Calculated properties

When a top Zr atom (originally bonded to already come out onto the surface, 6.4 Å from its site, and has 6 F) carrying 1 Br (the surface has 1 F fewer) on fluorinated monoclinic ZrO2(-111) surface at a F coverage of 18.0 nm⁻² (in a rebuilt form of the surface, 1.33 nm² cell) is calculated with r2SCAN+rVV10 (remark: a state may be metastable; the surface has many rebuilt forms, and lower ones may exist; the surface is metastable, as it has a lower form), the Bader charge of the Zr atom is 2.71 e, the Zr atom outward displacement is 0.00 angstrom, the shortest Zr–surface bond length is 2.20 angstrom and the residual coordination number of the Zr atom to the surface is 3. We ran r2SCAN+rVV10 on the added Zr atom (originally bonded to 6 F) carrying 3 C2H5 (the surface has 3 F fewer) on β-ZrF4(100) with one added ZrF4 unit (1.54 nm² cell) and found that its Bader charge of the Zr atom is 2.24 e, its combined Bader charge of the ligands is -1.37 e, its Zr atom outward displacement is 0.92 angstrom, its shortest Zr–surface bond length is 2.20 angstrom and its residual coordination number of the Zr atom to the surface is 2. We ran r2SCAN+rVV10 on a top Zr atom (originally bonded to 6 F) carrying 3 NMe2 (the surface has 3 F fewer) on β-ZrF4(100) surface (1.54 nm² cell) (remark: a state may be metastable) and found that its Bader charge of the Zr atom is 2.44 e, its combined Bader charge of the ligands is -1.52 e, its Zr atom outward displacement is 1.91 angstrom, its shortest Zr–surface bond length is 2.28 angstrom and its residual coordination number of the Zr atom to the surface is 3.